Computed values

crystal & symmetry & case & theory & remark & result & expt. \\
\hline
HfZrMo4N6 & R3 & -1.6% biaxial strain in the (0001) plane & BLYP & - & density of states within about 0.4 eV of the Fermi energy 0.391 states/eV per atom & - \\
hexagonal-diamond Ge & - & shear strain of +3.6% between the [11$\bar{2}$0] and [0001] directions & GFN1-xTB (tight binding) & - & energy relative to the unstrained structure 2.649 meV/atom; tangential stress 0.970 GPa & - \\
NiAuPtFe & Pmmm, no. 47 & - & SevenNet-0 (machine-learned potential) & not the ground state & softest optical mode frequency at q = 0 (negative if unstable) 49.22 cm^-1 & - \\
AlAu$_3$ & Pm$\bar{3}$m, no. 221 & cell parameters taken from Au$_3$Mg & PET-OMAD-S (machine-learned potential) & - & aggregate compressional wave velocity V$_P$ 3.096 km s⁻¹; transverse wave speed c$_T$ in a polycrystalline solid 0.739 km s⁻¹; elastic Debye temperature θ$_D$ 98.17 K & - \\
CsKGe2Cl6 & P4/mmm & - & PET-OMat-S+D3(BJ) (machine-learned potential) & without LO-TO splitting & highest optical phonon frequency at Γ 240 cm^-1 & - \\
InScBaSi$_2$ & Cmmm, no. 65 & - & GGA-PBE & - & longest Sc bond length in the first coordination shell 2.874 Å & - \\
rutile (TiO$_2$) & - & - & LDA & without LO-TO splitting & highest optical phonon frequency at Γ 817 cm^-1 & highest zone-centre phonon = 826 cm⁻¹ (rutile, Raman-active B2g mode) \\
BaNa$_4$S$_2$I$_2$ & P4/mmm, no. 123 & - & GGA-PBEsol & - & lattice parameter along the a axis 5.093 Å; unit-cell edge length c 11.67 Å; mass per unit volume 3.002 g cm⁻³; average nearest-neighbor distance 2.872 Å & - \\